Calculated properties

## Hf4ZrSnN8 (Amm2)
mBJ results
calculated VBM–CBM gap: 0.96 eV

## Fe-Al compound Fe2Al (I41/amd, no. 141), (001) surface, film thickness 16.7 Å
GAM results
magnetization M: 1.61 μB/atom

## HfWMo2Si8 (Cmmm), neutral Si vacancy (next to 2 Hf, 1 Mo, 9 Si and 2 W), 24-atom cell, from the pure elements
GGA-PBEsol results
remark: doubtful: a label or description may not fit the structure that was computed
ΔE_f: 2.90 eV

## La-Y-Fe compound LaY2Fe9 (R-3m, no. 166)
GGA-PBEsol results
spin polarization near E_F: -21.04 %
maximum site-projected spin moment: 2.191 μB

## Ir-Rh-Zn-Ga compound IrRhZnGa (F-43m, no. 216), (110) surface, film thickness 8.5 Å
DFT-LDA results
calculated VBM–CBM gap: 0.00 eV

## Co-Ni-Cu compound Co5NiCu2 (Pmm2, no. 25), Ru_Co (next to 8 Co and 4 Cu), 1 of 20 replaced
GGA-PBEsol results
density of states within about 0.4 eV of the Fermi energy: 1.135 states/eV per atom
spin polarization near E_F: -56.49 %
maximum site-projected spin moment: 1.694 μB

## SrYCuSe3 (Cmcm)
r2SCAN+D3(BJ) results
static dielectric constant κ: 14.6

## rubidium lithium lead oxide Rb2Li2PbO4 (C2/m, no. 12), (010) surface, film thickness 3.4 Å
GGA-PBEsol results
IP: 3.84 eV

## Ca2LaYAl4Si4 (C2/m, no. 12)
HSE06 hybrid DFT results
formation enthalpy: -0.51 eV atom⁻¹

## Rh-Pt-Al compound RhPt3Al4 (R3, no. 146)
MS1 results
density of states within about 0.4 eV of the Fermi energy: 0.416 states/eV per atom

## ordered MoS0.25Se1.25Te0.5 (P1, no. 1), V_Se[0] (site 3 of 5), 24-site supercell, all Δμ = 0 relative to the elemental phases
PET-OMat-S (machine-learned potential) results
remark: doubtful: it includes the strain energy of another functional's geometry
ΔE_f: 2.98 eV

## Mg-Ga compound MgGa3 (I4/mmm, no. 139), V_Mg[0], Mg-rich limit, 36-atom supercell
MACE-MPA-0 (machine-learned potential) results
ΔE_f: 0.56 eV

## K2RuF2Cl4 (C2/m, no. 12), Ru_i[0], supercell size: 36 atoms
r2SCAN meta-GGA results
net magnetic moment of the simulation cell (spin only): 10 μB
maximum site-projected spin moment: 1.809 μB

## Ta-Ni-Al compound TaNi2Al3 (P4/mmm, no. 123)
r2SCAN meta-GGA results
lattice parameter a: 2.862 Å
lattice constant c: 9.738 Å

## Hf-Ti-W compound Hf4TiW (Amm2, no. 38)
GGA-PBEsol results
volume: 19.7 A^3/atom

## ThCr2Si2-type LaCo2P2, (101) surface, film thickness 7.1 Å
GGA-PBEsol results
density of states within about 0.2 eV of the Fermi energy: 0.610 states/eV per atom
maximum site-projected spin moment: 0.000 μB